First-principles data

formula & system & theory & remark & dissociation energy at 0 K [eV] \\
\hline
gas-phase dissociation Si(allyl)Cl3⁻ → SiCl3 + allyl⁻ & - & ωB97M-V//ωB97X-D3(BJ) & not checked against measurements & 3.23 \\
gas-phase dissociation MoCl5(NHMe2)⁺ → MoCl4(NHMe2) + Cl⁺ & - & ωB97M-V//ωB97X-D3(BJ) & not checked against measurements; far from the other functionals; a ground state's spin is unsure & 5.70 \\
gas-phase dissociation Ge2⁻ → Ge⁻ + Ge & parent molecule: digermanium & ωB97M-V//ωB97X-D3(BJ) & not checked against measurements; an atom's spin-orbit lowering may be too small & 3.26 \\
the gas-phase dissociation InH(OH)2⁺ (rearranged) → InH(OH) + OH⁺ & - & ωB97M-V//ωB97X-D3(BJ) & not checked against measurements & 9.27 \\
gas-phase dissociation Rh(C5Me5)(C2H4)⁻ → Rh(C2H4) + C5Me5⁻ & - & ωB97M-V//ωB97X-D3(BJ) & not checked against measurements & 2.66 \\
gas-phase dissociation WF5(OtBu)⁺ → WF4(OtBu) + F⁺ & - & ωB97M-V//ωB97X-D3(BJ) & not checked against measurements; the ion is at best metastable & 11.95 \\
the gas-phase dissociation Co(SiH3)(CO)4⁻ → Co(SiH3)(CO)3⁻ + CO & - & ωB97M-V//ωB97X-D3(BJ) & not checked against measurements; the double hybrid and the other functionals disagree & 0.11 \\
gas-phase reaction Zr(SH)$_4$⁻ → Zr(SH)$_3$ + SH⁻ & - & ωB97M-V//ωB97X-D3(BJ) & not checked against measurements & 3.21 \\
dissociation of gas-phase OsOCl$_4$⁺ into OsCl$_4$⁺ and O & - & ωB97M-V//ωB97X-D3(BJ) & not checked against measurements; far from the other functionals & 3.11 \\
the gas-phase dissociation GaCl2⁺ → GaCl + Cl⁺ & - & ωB97M-V//ωB97X-D3(BJ) & not checked against measurements & 6.83 \\
dissociation of HfOBr⁻ into HfO⁻ and Br in the gas phase & - & ωB97M-V//ωB97X-D3(BJ) & not checked against measurements; includes a large, rough spin-orbit shift & 4.93 \\
CCl + Cl⁺ dissociation channel of isolated CCl$_2$⁺ & - & ωB97M-V//ωB97X-D3(BJ) & not checked against measurements & 7.18 \\
AlCl + I⁺ dissociation channel of isolated AlClI⁺ & - & ωB97M-V//ωB97X-D3(BJ) & not checked against measurements & 4.25 \\
the gas-phase dissociation Sc(MeCp)2⁺ → Sc(MeCp)⁺ + MeCp & - & ωB97M-V//ωB97X-D3(BJ) & not checked against measurements & 4.76 \\
the gas-phase dissociation Ru(allyl)Cl(CO)2⁺ → Ru(allyl)Cl(CO) + CO⁺ & - & ωB97M-V//ωB97X-D3(BJ) & not checked against measurements & 7.13 \\
Br⁻ formation from gas-phase AsHBr⁻ by neutral loss of AsH & - & ωB97M-V//ωB97X-D3(BJ) & not checked against measurements & 0.92 \\
the gas-phase dissociation SnMe3(SMe)⁺ → SnMe2(SMe) + CH3⁺ & - & ωB97M-V//ωB97X-D3(BJ) & not checked against measurements & 4.58 \\
gas-phase fragmentation of precursor ion BH$_3$(PH$_3$)⁺ to product ion BH$_3$⁺ and neutral PH$_3$ & - & ωB97M-V//ωB97X-D3(BJ) & not checked against measurements & 3.27 \\
gas-phase dissociation SiMe3(OAc)⁻ → SiMe3 + OAc⁻ & - & ωB97M-V//ωB97X-D3(BJ) & not checked against measurements; the ion is at best metastable & 1.24 \\
gas-phase dissociation Ru(EtCp)Me(CO)⁺ → Ru(EtCp)Me + CO⁺ & - & ωB97M-V//ωB97X-D3(BJ) & not checked against measurements & 8.93 \\
the gas-phase dissociation HfI2⁻ → HfI⁻ + I & - & ωB97M-V//ωB97X-D3(BJ) & not checked against measurements; includes a large, rough spin-orbit shift & 4.39 \\
gas-phase dissociation BCl(NEtMe)⁻ → B(NEtMe) + Cl⁻ & - & ωB97M-V//ωB97X-D3(BJ) & not checked against measurements & 0.72 \\
gas-phase dissociation SiMe3(StBu)⁻ (in loosely held pieces) → SiMe3⁻ + StBu & - & ωB97M-V//ωB97X-D3(BJ) & not checked against measurements & 3.05 \\
dissociation of gas-phase CF$_2$ClI⁺ into CF$_2$I⁺ and Cl & - & ωB97M-V//ωB97X-D3(BJ) & not checked against measurements & 1.42 \\
gas-phase reaction AsH$_2$(SiH$_3$)⁻ → AsH$_2$⁻ + SiH$_3$ & - & ωB97M-V//ωB97X-D3(BJ) & not checked against measurements; the ion is at best metastable & 1.13 \\
O⁻ formation from gas-phase TeO$_2$(OH)$_2$⁻ by neutral loss of TeO(OH)$_2$ & - & ωB97M-V//ωB97X-D3(BJ) & not checked against measurements & 2.94 \\
gas-phase dissociation InMe(OtBu)⁻ → InMe + OtBu⁻ & - & ωB97M-V//ωB97X-D3(BJ) & not checked against measurements & 1.92 \\
the gas-phase dissociation CrOCl4⁺ (rearranged) → CrOCl3 + Cl⁺ & - & ωB97M-V//ωB97X-D3(BJ) & not checked against measurements; the double hybrid and the other functionals disagree & 4.13 \\
gas-phase dissociation SiH2Ph⁻ → SiH2⁻ + Ph & - & ωB97M-V//ωB97X-D3(BJ) & not checked against measurements & 3.71 \\
Cl⁻ formation from gas-phase RuCl(CO)$_3$⁻ by neutral loss of Ru(CO)$_3$ & - & ωB97M-V//ωB97X-D3(BJ) & not checked against measurements; unsure, as CCSD(T) disagrees & 2.64 \\
RhCl + F⁺ dissociation channel of isolated RhFCl⁺ & - & ωB97M-V//ωB97X-D3(BJ) & not checked against measurements; a ground state's spin is unsure & 10.76 \\
gas-phase fragmentation of the AlI anion to I⁻ and neutral Al & - & ωB97M-V//ωB97X-D3(BJ) & not checked against measurements & 1.12 \\